Crystal & Case & Method & Remark & Result \\
\hline
bare (110) face of molybdenum & bis(cyclopentadienyl)dihydridomolybdenum adsorbed on a full inhibitor layer of aniline (bound by aniline → C6H6N* + ½ H2; 2.6 per nm²), less one molecule per cell,, 1.54 nm² cell & transition-state theory on rev-vdW-DF2//r2SCAN+rVV10 & not checked against measurements; with estimated vibrations & Arrhenius activation energy of molecular desorption at 250 °C 2.10 eV; log10 k$_{des}$ (k$_{des}$ in s⁻¹) for desorption of the intact molecule at 150 °C -6.6; log10 k$_{des}$ (k$_{des}$ in s⁻¹) for desorption of the intact molecule at 250 °C -1.8; log10 k$_{des}$ (k$_{des}$ in s⁻¹) for desorption of the intact molecule at 350 °C 1.5 \\
bare (110) face of tungsten & (cyclopentadienyl)tris(dimethylamido)hafnium adsorbed on a full inhibitor layer of 1,2,4-triazole (bound by triazole → C2H3N3*; 2.7 per nm²), less one molecule per cell,, 1.48 nm² cell & transition-state theory on rev-vdW-DF2//r2SCAN+rVV10 & not checked against measurements; with estimated vibrations & Arrhenius activation energy of molecular desorption at 250 °C 2.21 eV; log10 k$_{des}$ (k$_{des}$ in s⁻¹) for desorption of the intact molecule at 150 °C -2.3; log10 k$_{des}$ (k$_{des}$ in s⁻¹) for desorption of the intact molecule at 250 °C 2.7; log10 k$_{des}$ (k$_{des}$ in s⁻¹) for desorption of the intact molecule at 350 °C 6.1 \\
hydroxylated monoclinic ZrO2(-111), with 4.5 bridging OH per nm² & trichloro(cyclopentadienyl)hafnium adsorbed, 1.33 nm² cell & transition-state theory on rev-vdW-DF2//r2SCAN+rVV10 & not checked against measurements; includes a rearrangement of the surface & Arrhenius activation energy of molecular desorption at 250 °C 2.36 eV; log10 k$_{des}$ (k$_{des}$ in s⁻¹) for desorption of the intact molecule at 150 °C -9.2; log10 k$_{des}$ (k$_{des}$ in s⁻¹) for desorption of the intact molecule at 250 °C -3.8; log10 k$_{des}$ (k$_{des}$ in s⁻¹) for desorption of the intact molecule at 350 °C -0.2; log10 k$_{des}$ (k$_{des}$ in s⁻¹) for desorption of the intact molecule at 450 °C 2.4 \\
amorphous SiO$_{2}$ with 4.1 OH per 100 Å² of surface & MoO2Br2 adsorbed, 1.45 nm² cell & transition-state theory on r2SCAN+rVV10 & not checked against measurements; one patch of a glass that a learned potential made; the slab has a lower form & Arrhenius activation energy of molecular desorption at 250 °C 0.78 eV; log10 of the pre-exponential for desorption of the adsorbed molecule without reaction, in s⁻¹, at 250 °C 17.8; log10 k$_{des}$ (k$_{des}$ in s⁻¹) for desorption of the intact molecule at 150 °C 8.5; log10 k$_{des}$ (k$_{des}$ in s⁻¹) for desorption of the intact molecule at 250 °C 10.3; log10 k$_{des}$ (k$_{des}$ in s⁻¹) for desorption of the intact molecule at 350 °C 11.5; log10 k$_{des}$ (k$_{des}$ in s⁻¹) for desorption of the intact molecule at 450 °C 12.3 \\
bare Ru(0001) & tetrakis(dimethylamido)hafnium adsorbed on a full inhibitor layer of thiophene (bound by thiophene → C4H4S*; 2.5 per nm²), less one molecule per cell,, 1.57 nm² cell & transition-state theory on optB88-vdW//r2SCAN+rVV10 & not checked against measurements; with estimated vibrations & Arrhenius activation energy of molecular desorption at 250 °C 1.44 eV; log10 k$_{des}$ (k$_{des}$ in s⁻¹) for desorption of the intact molecule at 150 °C 6.4; log10 k$_{des}$ (k$_{des}$ in s⁻¹) for desorption of the intact molecule at 250 °C 9.7; log10 k$_{des}$ (k$_{des}$ in s⁻¹) for desorption of the intact molecule at 350 °C 11.9 \\
amorphous HfO2 with 6.7 OH per nm² & bis(cyclopentadienyl)dimethylhafnium adsorbed on a full inhibitor layer of butanethiol (bound by BuSH + OH* → C4H9S* + H2O; 3.3 per nm²), less one molecule per cell,, 1.19 nm² cell & transition-state theory on ωB97M-V//r2SCAN+rVV10 & not checked against measurements; one patch of a glass that a learned potential made; with estimated vibrations & Arrhenius activation energy of molecular desorption at 250 °C 0.83 eV; log10 k$_{des}$ (k$_{des}$ in s⁻¹) for desorption of the intact molecule at 150 °C 7.9; log10 k$_{des}$ (k$_{des}$ in s⁻¹) for desorption of the intact molecule at 250 °C 9.8; log10 k$_{des}$ (k$_{des}$ in s⁻¹) for desorption of the intact molecule at 350 °C 11.1 \\
a-Si$_{3}$N$_{4}$ with 4.3 NH$_{2}$/nm² and 4.3 NH/nm² & MoO2Cl2 adsorbed on a full inhibitor layer of pinacolborane (bound by HBpin + H* → BC6H12O2* + H2; 1.7 per nm²), less one molecule per cell,, 1.16 nm² cell & transition-state theory on r2SCAN+rVV10 & not checked against measurements; one patch of a glass that a learned potential made; the slab has a lower form; with estimated vibrations & Arrhenius activation energy of molecular desorption at 400 °C 1.50 eV; log10 of the pre-exponential for desorption of the adsorbed molecule without reaction, in s⁻¹, at 400 °C 17.5; log10 k$_{des}$ (k$_{des}$ in s⁻¹) for desorption of the intact molecule at 250 °C 3.0; log10 k$_{des}$ (k$_{des}$ in s⁻¹) for desorption of the intact molecule at 400 °C 6.3; log10 k$_{des}$ (k$_{des}$ in s⁻¹) for desorption of the intact molecule at 550 °C 8.3 \\
amorphous Al2O3 with 7.2 OH per nm² & HfCl4 adsorbed on a full inhibitor layer of ethanol (bound by EtOH + OH* → C2H5O* + H2O; 5.4 per nm²), 1.11 nm² cell & transition-state theory on ωB97M-V//r2SCAN+rVV10 & not checked against measurements; one patch of a glass that a learned potential made; the slab has a lower form; with estimated vibrations & Arrhenius activation energy of molecular desorption at 250 °C 1.10 eV; log10 k$_{des}$ (k$_{des}$ in s⁻¹) for desorption of the intact molecule at 150 °C 3.9; log10 k$_{des}$ (k$_{des}$ in s⁻¹) for desorption of the intact molecule at 250 °C 6.5; log10 k$_{des}$ (k$_{des}$ in s⁻¹) for desorption of the intact molecule at 350 °C 8.2 \\
bare (100) face of TiN & MoO2Br2 adsorbed on a full inhibitor layer of aniline (bound by aniline → C6H6N* + ½ H2; 4.5 per nm²), less one molecule per cell,, 1.78 nm² cell & transition-state theory on r2SCAN+rVV10 & not checked against measurements; with estimated vibrations & Arrhenius activation energy of molecular desorption at 400 °C 3.85 eV; log10 of the pre-exponential for desorption of the adsorbed molecule without reaction, in s⁻¹, at 400 °C 19.1; log10 k$_{des}$ (k$_{des}$ in s⁻¹) for desorption of the intact molecule at 250 °C -18.0; log10 k$_{des}$ (k$_{des}$ in s⁻¹) for desorption of the intact molecule at 400 °C -9.7; log10 k$_{des}$ (k$_{des}$ in s⁻¹) for desorption of the intact molecule at 550 °C -4.5 \\
a-Ta2O5 slab with 4.7 OH per nm² following Mo(CO)6 → Mo(CO)5(ads) + CO(g) & H2 adsorbed, 1.27 nm² cell & transition-state theory on optB88-vdW//r2SCAN+rVV10 & not checked against measurements; one patch of a glass that a learned potential made; the slab has a lower form & Arrhenius activation energy of molecular desorption at 250 °C 0.07 eV; log10 k$_{des}$ (k$_{des}$ in s⁻¹) for desorption of the intact molecule at 150 °C 11.8; log10 k$_{des}$ (k$_{des}$ in s⁻¹) for desorption of the intact molecule at 250 °C 12.0; log10 k$_{des}$ (k$_{des}$ in s⁻¹) for desorption of the intact molecule at 350 °C 12.1; log10 k$_{des}$ (k$_{des}$ in s⁻¹) for desorption of the intact molecule at 450 °C 12.1 \\